Calculated properties

Compound; Space group; System; Functional; Remark; Result; observed
α-thorium disilicide; -; -; r2SCAN, for the best-conducting or the mean polarisation; -; energy of the lowest plasmon for the best-conducting or the mean polarisation 15.59 eV; -
rutile TiO2; P42/mnm; -; r2SCANh; without LO-TO splitting; top optical phonon 829 cm-1; highest zone-centre phonon = 24.78 THz (rutile, B2g mode, Raman scattering)
type-VIII clathrate tin; -; no spin; r2SCAN+rVV10; -; energy of formation 0.10 eV/atom; Sn (gray, Fd-3m): formation enthalpy = -0.5 kcal/mol (298 K)
BaYbF4; I41/amd; -; r2SCAN; -; "mean linear thermal expansion at 300 K in the full quasi-harmonic approximation by r2SCAN 23.1 10⁻⁶/K; share of the positive part of the expansion at 300 K that modes with a negative Grüneisen parameter cancel, by r2SCAN 0.00 %; mismatch between 17 × 10⁻⁶/K and the mean linear thermal expansion at 300 K by r2SCAN 3.3 10⁻⁶/K"; -
tetragonal ThMn2Ge2; I4/mmm; -; r2SCAN; -; "largest atomic moment 3.61 μB; magnetisation 0.00 T; size of the spin polarisation at Fermi level 0.00 %; lead of parallel spins over the best other order -134 meV per magnetic atom"; ThMn2Ge2 (phase not stated): ordered moment = 1.8 μB (for Mn, 80 K, approximate, common to the compound series, neutron diffraction)
orthorhombic Li3Rh; Pnma; -; r2SCAN; -; volume 14.2 Å³/atom; -
trigonal RbAu3S2; P-3m1; -; r2SCAN; -; "shear modulus 5 GPa; Young's modulus 13 GPa"; -
TaOsAs; Pnma; (101) surface; r2SCAN+rVV10; -; surface energy 1.75 J/m2; -
orthorhombic Be5Ge2N6; C222; -; HSE06; -; calculated band gap 4.52 eV; -
GaAlN2; I-42d; wavelength: 193, thickness: 2000, diameter: 80, bias: 5, gap: HSE06, bands: semilocal; AMSET (on r2SCAN's bands); -; "mobility of electrons in the photodiode 1029.9 cm²/(V s); mobility of holes in the photodiode 68.1 cm²/(V s)"; -
tetragonal HfZrCu; I4mm; wavelength: 633, thickness: 10; r2SCAN, for the best-conducting or the mean polarisation; above a zero of ε1 at 0.88 eV that is too damped to count; energy of the lowest plasmon for the best-conducting or the mean polarisation 16.03 eV; -
K2Cu3(SeO3)4; P-1; -; r2SCAN+U; -; energy of formation -1.12 eV/atom; -
orthorhombic Ta3Nb3V2Ir8Ge8; Pmm2; (104) slab; r2SCAN; may be polar; surface energy 2.12 J/m2; -
Cu12OTe8; F-43m; -; r2SCAN; -; "largest atomic moment 0.29 μB; magnetisation 0.03 T; size of the spin polarisation at Fermi level 1 %"; -
tetragonal Li6Cr3Be2Si6F6; I4/mmm; -; r2SCAN; -; calculated least direct gap 0.21 eV; -
tetragonal NaLiZn3Ge3P4S4; P-4; -; HSE06; -; "calculated least direct gap 2.41 eV; density 3.44 g/cm³; energy above competing phases 40 meV/atom"; -
orthorhombic LaGe5; Immm; -; r2SCAN; -; "density 6.55 g/cm³; energy above competing phases 114 meV/atom; cohesive energy 4.15 eV/atom; states at Fermi level 0.43 per eV per atom"; -
monoclinic SbAsTe3; C2/m; -; G0W0 from r2SCAN (with r2SCAN's spin-orbit coupling added); -; "calculated least direct gap by G0W0 with spin-orbit coupling 0.42 eV; calculated excess of the least direct gap over the band gap by G0W0 with spin-orbit coupling 0.10 eV"; -
hexagonal plutonium diboride; P6/mmm; -; r2SCAN; -; "largest atomic moment 4.21 μB; magnetisation 0.00 T; size of the spin polarisation at Fermi level 0.00 %; lead of parallel spins over the best other order -122 meV per magnetic atom"; -
cubic nickel germanate; Fd-3m; -; r2SCAN; -; energy of formation -1.50 eV/atom; -
orthorhombic ordered Sn0.75Ge0.25; Pmn21; temperature: 300, bands: hse06, doping: 20; r2SCAN's bands fitted to HSE06's (with spin-orbit coupling); -; band gap of the bands used, in HSE06 with spin-orbit coupling, negative for an overlap 0.06 eV; -
hexagonal Sr2C12HF; P-6m2; spin-orbit: if heavy; r2SCAN; -; "phonon-limited resistivity at 300 K along the best direction 6.11 μΩ cm; ratio of the highest to the lowest resistivity by direction 36.24; phonon-limited resistivity at 77 K by Ziman's formula in r2SCAN, with any correction for spin-orbit coupling 1.19 μΩ cm; rise of the phonon-limited resistivity with temperature at 300 K in r2SCAN, with any correction for spin-orbit coupling 0.560 % per K; Drude lifetime of the electrons at 300 K in r2SCAN, with any correction for spin-orbit coupling 24.6 fs; plasma energy in r2SCAN, with any correction for spin-orbit coupling 4.69 eV"; -
monoclinic Ca2CuNi2V3O12; P21/c; -; r2SCAN+U; -; "density 4.02 g/cm³; energy above competing phases 28 meV/atom"; -
monoclinic Ag2Sn2Te3; P21/c; -; r2SCAN+rVV10; -; "transmittance of daylight through a film 10 nm thick 21 %; plasmonic quality −ε1/ε2 at 633 nm 0.00; reflectance at 633 nm 52 %; contrast of the reflectance between polarisations at 633 nm 10 points; redness a* less yellowness b* 3.0"; -
cubic HgCdIn4Se8; F-43m; temperature: 600, bands: hse06, carriers: holes, doping: 19; strained cells' levels (r2SCAN, without spin-orbit coupling); -; holes' deformation potential 1.1 eV; -
tetragonal LaAu2Si2; I4/mmm; -; r2SCAN; -; bulk modulus 117 GPa; -
monoclinic ScZr5Be2B10; C2/m; -; r2SCAN; -; volume 10.7 Å³/atom; -
rhombohedral KSnS2; R-3m; -; r2SCAN; -; "least plasma energy over polarisations 0.75 eV; ratio of the second-greatest to the greatest of the three principal plasma energies 1; share of sunlight that a flat surface absorbs 73 %; transmittance of daylight through a film 200 nm thick 35 %; plasmonic quality −ε1/ε2 at 555 nm 0.00; reflectance at 555 nm 23 %"; -
D019 ZrNi3; P63/mmc; (20-21) surface, no spin; r2SCAN; -; surface energy 2.38 J/m2; -
NaGeN; P63mc; (20-23) surface; r2SCAN; may be polar; surface energy 1.02 J/m2; -
orthorhombic CsGaSb3As; Pnma; -; HSE06; -; calculated band gap 1.01 eV; -
monoclinic Y3InRh4O12; Pm; -; r2SCAN; -; energy of formation -2.17 eV/atom; -